formula & system & functional & remark & ¹¹⁵In quadrupole coupling C_Q (eQV_zz/h) [MHz] & η (EFG) \\
\hline
amorphous phase of InGaZnO$_{4}$ (270 K/ps quench) & In atom (with a share of the trapped electrons; neighbours O at 2.14, 2.23, 2.24, 2.38 and 2.63 Å; nearest metal In at 2.80 Å; 5.23 Å from the defect) at an O vacancy holding one H (charge -1; as H on metal; the missing O was bonded to 2 In and 2 Ga; nearest metals Ga at 1.8 Å, Ga at 2.3 Å, In at 2.5 Å, Zn at 3.4 Å and In at 3.5 Å) & HSE06 on r²SCAN geometries & such values missed their lab check, which had only other elements; a learned potential made the glass; the structure isn't a minimum in HSE06; it may ionize in a larger cell; metals trap two of the electrons, and in HSE06 such forms are almost never as stable as charge +1; includes a lasting rearrangement of the glass & -333 & 0.75 \\